Simulation summary

Calculations on Au6ZnIn (#123) with r2SCAN yield an imaginary part of the interband dielectric function at 3 eV of 8.6 and an imaginary part of the interband dielectric function at 5 eV of 4.9.

With r2SCAN, we obtain for TmNiSi2 (#63) a stiffness matrix element C11 of 201 GPa, a stiffness matrix element C12 of 101 GPa, a stiffness matrix element C13 of 73.8 GPa, a stiffness matrix element C22 of 215 GPa, a stiffness matrix element C23 of 122 GPa and a stiffness matrix element C33 of 235 GPa.

Calculations on DyFe4Si2 (#58) with r2SCAN (remark: 4f moments left out) yield a volume scaling exponent of the magnetic moment of 0.87 and a B of 134 GPa.

Calculations on C14H17N3O5 (#2) with r²SCAN+rVV10 yield a heat of formation of -0.34 eV per atom.

With r²SCAN+U, we obtain for Li3CrO4 (lithium chromate(V)) (#19) a μ_0M_s of 0.14 T.

With r2SCAN, we obtain for Ba2AgAu6Si (#166) a mean Bader effective charge QB of Ba of 1.41 e, a mean Bader effective charge QB of Ag of -0.02 e, a mean Bader effective charge QB of Au of -0.69 e and a mean Bader effective charge QB of Si of 1.32 e.

With r²SCAN shifted to the HSE06 gap, we obtain for NaBa2IO6 (#225) a static refractive index n(0) of 1.84, an electronic part of the relative permittivity (εel) of 3.39, an index of refraction at 589 nm of 1.87, an Abbe number of 49, a photon energy hν at the 1 per micron onset of direct absorption of 5.22 eV and a theoretical absorption onset relative to the band gap of 0.83 eV.

Calculations on Rb4Cu2SbP (Amm2) with r²SCAN+rVV10 yield a me* of 0.44 m_e.

With r2SCAN, we obtain for Y2Pt4InSi3 (#115) an unscreened Drude plasma energy of 4.95 eV, a lowest of the three principal unscreened plasma energies of 4.44 eV, an energy of the lowest plasmon mode of 17.16 eV, a plasmonic quality factor −ε1/ε2 at 633 nm of 0.15, a total solar absorptance of an opaque surface of 43 % and a visible light transmission (VLT) through a 10 nm film of 39 %.

With r2SCAN, we obtain for Ce2HfVN5 (#36) a mean Bader effective charge QB of Ce of 1.94 e, a mean Bader effective charge QB of Hf of 2.31 e, a mean Bader effective charge QB of V of 1.85 e and a mean Bader effective charge QB of N of -1.61 e.

Calculations on SrMn(CO3)2 (#148) with r²SCAN+U yield a bulk modulus B of 86 GPa.

With r²SCAN+rVV10, we obtain for C18S2F10 (P-1) a theoretical direct gap Eg^dir of 2.29 eV.